Crystal & Space group & Case & Functional & Remark & Formation energy [eV per atom] & experiment \\
\hline
BaSrAgZn & R3m, no. 160 & - & DFT-LDA & - & -0.15 & - \\
Ba2LaTaO6 & Fm-3m & - & GGA-PBEsol & - & -3.14 & - \\
WO$_{2}$ & I4/mmm, no. 139 & - & r2SCAN meta-GGA & doubtful: it includes the strain energy of another functional's geometry & -1.53 & WO2 (P21/c): formation enthalpy -134 kcal/mol \\
TiNiRu$_{5}$ & P4/mmm, no. 123 & - & PET-OMat-S (machine-learned potential) & - & 0.22 & - \\
LuLaN$_{2}$ & R-3m, no. 166 & - & r2SCAN+rVV10 & - & -1.79 & - \\
Ca2MgNBi & P4/mmm & - & DFT-LDA & - & -1.06 & - \\
Mg2PbSnTe4 & Pmm2 & - & r2SCAN meta-GGA & - & -0.66 & - \\
MgSc$_{3}$C & Pm-3m, no. 221 & - & HSE06 hybrid DFT & doubtful: it includes the strain energy of another functional's geometry & -0.43 & - \\
LaAgPt$_{2}$Tl$_{2}$ & Cccm, no. 66 & - & PET-OMAD-S (machine-learned potential) & - & -0.27 & - \\
ScAlCO & R-3m, no. 166 & - & rSCAN & doubtful: it includes the strain energy of another functional's geometry & -1.98 & - \\
BaTl$_{2}$Te$_{4}$ & Cccm, no. 66 & - & TM & - & -0.61 & - \\
TiOsGa$_{2}$ & F-43m, no. 216 & - & vdW-DF-C09 & doubtful: it includes the strain energy of another functional's geometry & -0.19 & - \\
La$_{2}$OSeF$_{2}$ & R-3m, no. 166 & - & r2SCAN meta-GGA & - & -3.76 & - \\
γ-MgH2 & Pbcn & started as Pca21 & HSE06 hybrid DFT & doubtful: it includes the strain energy of another functional's geometry & -0.22 & MgH2 (rutile, P42/mnm): formation enthalpy -75.3 kJ/mol \\
MgTaRh$_{2}$ & P4/mmm, no. 123 & - & HSE06 hybrid DFT & doubtful: it includes the strain energy of another functional's geometry & -0.72 & - \\
AlAu3 & Pm-3m & - & RPA@r2SCAN & - & -0.17 & - \\
AgIrCu & P4/nmm, no. 129 & - & PET-OMat-S (machine-learned potential) & - & 0.26 & - \\
Sc$_{3}$Ge & Pm-3m, no. 221 & - & TPSS & - & -0.43 & - \\
K2PbTiTe4 & P2/m & - & rev-vdW-DF2 & doubtful: it includes the strain energy of another functional's geometry & -0.75 & - \\
LaBrI$_{2}$ & P2$_{1}$/m, no. 11 & - & PET-OMat-S (machine-learned potential) & - & -1.84 & - \\
LuAlCl$_{6}$ & C2, no. 5 & - & MACE-MPA-0+D3(BJ) (machine-learned potential) & - & -2.11 & - \\
Li2CdSnTe4 & I-42m & - & GGA-PBEsol & - & -0.51 & - \\
Ag$_{2}$B$_{2}$SeTe$_{3}$ & C2, no. 5 & - & HSE06 hybrid DFT & - & 0.04 & - \\
InAl$_{3}$PSb$_{3}$ & Pmm2, no. 25 & - & OFR2 & - & -0.25 & - \\